Task: estimate the LDA result for monoclinic ordered Bi3Te1.5S2.5 (#8).
Answer: electronic DOS in a window of about ±0.4 eV centered on the Fermi energy 0.273 states/eV per atom

Q: What does rev-vdW-DF2 give for palladium incorporated on the platinum sublattice in tetragonal PtNi3CuAl3 (#99) (1 in every 4 substituted)?
A: The electronic DOS in a window of about ±0.4 eV centered on the Fermi energy is 0.416 states/eV per atom.